Task: estimate the rev-vdW-DF2 result for the phosphorus atom adsorbed on the (100) surface of iridium (1.7 P/nm², most stable site) (remark: the real surface reconstructs, unlike this one; not fully relaxed).
Answer: P height above the topmost atoms of the clean surface 1.45 Å, P–Ir NN distance 2.40 Å and q_Bader(P) 0.12 e